DFT results

[HSE06] Cu5S7Sn2 in C2, crystal structure from r²SCAN, cell edges b, c, a in order of increasing length: mean Fermi velocity vF = 3.72 ×10⁵ m/s
[PBEsol] Ti2Ni-type CoHf2, crystal structure from r2SCAN: mean Fermi velocity vF = 1.85 ×10⁵ m/s
[LAK] CaIr3Si7 in R-3c, crystal structure from r2SCAN: mean Fermi velocity vF = 4.09 ×10⁵ m/s
[PBEsol] SrCa2In2Ge in Cmcm, r2SCAN structure, axes a < b < c: mean Fermi velocity vF = 4.67 ×10⁵ m/s
[LAK] GeNb3S6 in P63/mcm, crystal structure from r2SCAN: mean Fermi velocity vF = 3.86 ×10⁵ m/s
[HSE06] L21 AlNi2Ta, crystal structure from r2SCAN (remark: the lattice has imaginary phonons at 295 K in one or more functionals): mean Fermi velocity vF = 5.74 ×10⁵ m/s
[LAK] Li2Sb in P-62c, crystal structure from r2SCAN: mean Fermi velocity vF = 9.83 ×10⁵ m/s
[PBEsol] Li2AuIn in F-43m, r2SCAN structure: mean Fermi velocity vF = 10.9 ×10⁵ m/s
[r2SCAN + spin-orbit coupling] PPt5Sn in P4/mmm, crystal structure from r2SCAN (remark: the lattice has imaginary phonons at 295 K in one or more functionals): mean Fermi velocity vF = 5.60 ×10⁵ m/s
[LAK] HfSn in P213, r2SCAN structure (remark: the lattice has imaginary phonons at 295 K in one or more functionals): mean Fermi velocity vF = 3.68 ×10⁵ m/s